Computed values

Q: What does revPBE give for a two-dimensional (2D) nanosheet of ordered In0.5Ga0.5Se (uniaxial ε = +2% along the shortest lattice translation) (remark: without LO-TO splitting)?
A: The top optical phonon is 251 cm-1.

Task: estimate the DFT (LDA) result for ordered Sc0.5Al0.5N in P-6m2 (at the lattice parameters of InAlN2) (remark: without LO-TO splitting).
Answer: top optical phonon 641 cm-1

Q: What does MACE-MPA-0 (machine-learned potential) give for MnFe2Si in Fm-3m (remark: without LO-TO splitting)?
A: The top optical phonon is 300 cm-1.

Task: estimate the PET-OMat-S (machine-learned potential) result for Ti3Ta3C4Si2 in P3m1 (remark: without LO-TO splitting).
Answer: top optical phonon 654 cm-1

Task: estimate the PET-OMAD-S+D3(BJ) (machine-learned potential) result for C4 Si3 Ti1 in R3m (remark: without LO-TO splitting).
Answer: top optical phonon 875 cm-1

Q: What does Stillinger-Weber (force field) give for Cd2HgTe3 in I-4m2 (-2.4% biaxial strain in the (001) plane, other dimensions held) (remark: without LO-TO splitting)?
A: The top optical phonon is 208 cm-1.

Task: estimate the PET-OMat-S (machine-learned potential) result for Au2 Ge1 Pb1 Se4 in I-4 (remark: without LO-TO splitting).
Answer: top optical phonon 223 cm-1

Task: estimate the DFT-PBE result for Br3 Rb1 Sn1 in Pm-3m (ε_biax = +0.5% in the (111) plane) (remark: without LO-TO splitting).
Answer: top optical phonon 39 cm-1

Q: What does DFT-PBEsol give for Nb2CGa MAX phase in P63/mmc (remark: without LO-TO splitting)?
A: The top optical phonon is 657 cm-1.

Task: estimate the MACE-MPA-0 (machine-learned potential) result for Al1 O6 Ti1 Y2 in P4/mmm (remark: without LO-TO splitting).
Answer: top optical phonon 711 cm-1

Task: estimate the DFT-r2SCAN result for As4 Ge3 in I-43d (ε_biax = -1.6% in the (001) plane) (remark: without LO-TO splitting).
Answer: top optical phonon 271 cm-1

Q: What does SevenNet-0 (machine-learned potential) give for Mg6 Se7 Zn1 in R-3m (remark: without LO-TO splitting)?
A: The top optical phonon is 295 cm-1.